Simulation summary

Compound	System	Theory	Remark	Result
Ta-substituted cubic SrTiO3 (Pm-3m) ([Ta] = 6.2×10²⁰ cm⁻³, 3.7% of Ti sites)	periodic dopants in the neutral charge state, lattice vectors of the r2SCAN-relaxed undoped host, spin-orbit effects omitted	LAK on r²SCAN geometries	not checked against measurements; forms that distort the whole host were lower	Fermi energy measured from the bottom of the conduction band for rigid filling of the undoped host bands with as many electrons 0.108 eV; DOS at the Fermi level in the rigid-band approximation (undoped host, same electron density) 9.5e+21 per eV per cm³
BP (space group F-43m) doped with Te to 1.3×10²¹ cm⁻³ (3.12% substitution of P)	periodic dopants in the neutral charge state, lattice vectors of the r2SCAN-relaxed undoped host, spin-orbit effects omitted	LAK on r²SCAN geometries	not checked against measurements	E_F − E_CBM 0.292 eV
Zn2SnO4 (P4122) with 12.5% of the Zn sites occupied by Mo (3.1×10²¹ cm⁻³)	neutral dopant in a periodic supercell, site coordinated by 6 O, undoped r2SCAN lattice parameters, without SOC	LAK on r²SCAN geometries	not checked against measurements; the Fermi level is uncertain	E_F − E_CBM 1.765 eV
Zn2SnO4 (P4122) with Cl on 1.56% of the O sites (7.7×10²⁰ cm⁻³)	periodic array of neutral dopants, site beside 3 Zn and 1 Sn, at the undoped r2SCAN lattice, no spin-orbit coupling	r2SCAN meta-GGA	not checked against measurements	E_F − E_C (undoped host with the same number of electrons in jellium) 0.969 eV
α-Ga2O3 (R-3c) with Ge at 6.25% of the Ga positions and a dopant density of 2.6 × 10²¹ /cm³	periodic dopants in the neutral charge state, lattice vectors of the r2SCAN-relaxed undoped host, spin-orbit effects omitted	TASK on r²SCAN geometries	not checked against measurements	Fermi energy measured from the bottom of the conduction band for rigid filling of the undoped host bands with as many electrons 1.726 eV; DOS at the Fermi level in the rigid-band approximation (undoped host, same electron density) 3.1e+21 per eV per cm³
Zn2SnO4 (P4122) with F on 3.12% of the O sites (1.5×10²¹ cm⁻³)	periodic array of neutral dopants, site beside 3 Zn and 1 Sn, at the undoped r2SCAN lattice, site symmetry 1, no spin-orbit coupling	TASK on r²SCAN geometries	not checked against measurements; another form is close in energy, and other methods may prefer it	Fermi energy measured from the bottom of the conduction band for rigid filling of the undoped host bands with as many electrons 1.286 eV; DOS at the Fermi level in the rigid-band approximation (undoped host, same electron density) 2.3e+21 per eV per cm³
GaN (space group P6_3mc) doped with 6.1×10²⁰ cm⁻³ of Hf replacing 1.39% of the Ga atoms	periodic dopants in the neutral charge state, lattice vectors of the r2SCAN-relaxed undoped host, spin-orbit effects omitted	TASK on r²SCAN geometries	not checked against measurements	E_F − E_CBM 0.930 eV
In2O3:Sb (Ia-3, [Sb] = 9.5×10²⁰ cm⁻³, 3.12% of In sites)	dopants: neutral and periodic, site neighbors: 6 O, lattice: undoped r2SCAN, site symmetry: -3, SOC: off	HSE06 on r²SCAN geometries	not checked against measurements; another form is close in energy, and other methods may prefer it; the Fermi level is uncertain	E_F − E_CBM 1.779 eV
In2O3:I (Ia-3, [I] = 9.5×10²⁰ cm⁻³, 2.08% of O sites)	periodic dopants in the neutral charge state, lattice vectors of the r2SCAN-relaxed undoped host, spin-orbit effects omitted	r2SCAN meta-GGA	not checked against measurements	Fermi energy measured from the bottom of the conduction band for rigid filling of the undoped host bands with as many electrons 1.207 eV; DOS at the Fermi level in the rigid-band approximation (undoped host, same electron density) 1.6e+21 per eV per cm³
GaAlAs2 (P-4m2) at a substitutional S doping level of 1.4×10²¹/cm³ (6.25% of As positions)	ordered alloy, periodic dopants in charge state q = 0, undoped lattice parameters from r2SCAN, w/o SOC	TASK on r²SCAN geometries	not checked against measurements	Fermi energy measured from the bottom of the conduction band for rigid filling of the undoped host bands with as many electrons 0.586 eV; DOS at the Fermi level in the rigid-band approximation (undoped host, same electron density) 6.9e+21 per eV per cm³
heavily phosphorus-doped In2O3 (Ia-3) with 6.25% indium-site substitution (1.9×10²¹ cm⁻³)	dopants: neutral and periodic, site neighbors: 6 O, lattice: undoped r2SCAN, site symmetry: 2, SOC: off	TASK on r²SCAN geometries	not checked against measurements; the host is distorted throughout the cell; the Fermi level is uncertain	E_F − E_CBM 2.128 eV
monoclinic β-Ga2O3 (C2/m) with 4.17% of the Ga atoms replaced by Ta (1.6×10²¹ cm⁻³)	charge-neutral periodic doping, site bonded to 6 oxygen atoms, cell fixed to the undoped r2SCAN lattice, dopant site symmetry m, no spin-orbit interaction	HSE06 on r²SCAN geometries	not checked against measurements	Fermi energy measured from the bottom of the conduction band for rigid filling of the undoped host bands with as many electrons 1.371 eV; DOS at the Fermi level in the rigid-band approximation (undoped host, same electron density) 2.2e+21 per eV per cm³